Calculated properties

We ran hybrid DFT (HSE06) on Ge1 Hf1 Pt1 [Pnma] (on the lattice of WPtGe) and found that its density of states within about 0.4 eV of the Fermi level is 0.166 states/eV per atom.
When Au1 Pd2 Tl1 [P4/mmm] is calculated with SCAN, the density of states within about 0.4 eV of the Fermi level is 0.364 states/eV per atom.
When YScTe4 [C2] is calculated with DFT-LDA, the density of states within about 0.4 eV of the Fermi level is 0.390 states/eV per atom.
When La4Pb3 [R-3] is calculated with SOGGA, the density of states within about 0.4 eV of the Fermi level is 0.911 states/eV per atom.
When Ir2 La9 Sn3 [P-3m1] is calculated with vdW-DF-cx, the density of states within about 0.4 eV of the Fermi level is 0.972 states/eV per atom.
When MnNi2Al3 [P4/mmm] is calculated with PBEsol+SOC, the density of states within about 0.4 eV of the Fermi level is 0.472 states/eV per atom, the largest spin moment on one atom is 2.332 μB and the largest orbital moment on one atom, in size is 0.023 μB.
We ran r2SCAN+rVV10 on Pt2 Se5 Te3 Ti2 [Pm] and found that its density of states within about 0.4 eV of the Fermi level is 0.256 states/eV per atom.
Experimentally, Co (P63/mmc) has an ordered moment of 1.72 μB (for Co, 0 K, neutron diffraction). When epsilon-cobalt [P4_132] is calculated with hybrid DFT (HSE06), the density of states within about 0.4 eV of the Fermi level is 0.322 states/eV per atom, the spin polarisation near the Fermi level is -41.39 % and the largest spin moment on one atom is 2.046 μB.
We ran LDA (VWN) on Eu1 Hg1 [Pm-3m] and found that its density of states within about 0.4 eV of the Fermi level is 2.923 states/eV per atom, its spin polarisation near the Fermi level is 80.40 % and its largest spin moment on one atom is 6.753 μB.
When As5 Ga1 [Cc] (at 6 GPa) is calculated with r2SCAN-L, the density of states within about 0.4 eV of the Fermi level is 0.314 states/eV per atom.
When Ag5 Cr1 [Cmmm] (spins 120° spiral) is calculated with DFT (PBEsol), the density of states within about 0.4 eV of the Fermi level is 0.348 states/eV per atom, the largest spin moment on one atom is 3.714 μB and the energy relative to the parallel start is -3.807 meV per Cr atom.
When AgCuSnTe3 [P21/m] is calculated with DFT (PBEsol), the density of states within about 0.4 eV of the Fermi level is 0.443 states/eV per atom.
When Cu7 Ru1 [Fm-3m] is calculated with DFT (r2SCAN), the density of states within about 0.4 eV of the Fermi level is 0.675 states/eV per atom.
We ran r2SCAN+SOC on Mo9 Nb2 Ti1 [Immm] and found that its density of states within about 0.4 eV of the Fermi level is 0.529 states/eV per atom.
When chromium titanium aluminum carbide [P6_3/mmc] is calculated with DFT (PBEsol), the density of states within about 0.4 eV of the Fermi level is 0.673 states/eV per atom, the spin polarisation near the Fermi level is 15.03 % and the largest spin moment on one atom is 0.644 μB.
We ran r2SCAN+rVV10 on Pt1 S8 Sn2 W1 [P2/m] and found that its density of states within about 0.4 eV of the Fermi level is 0.222 states/eV per atom.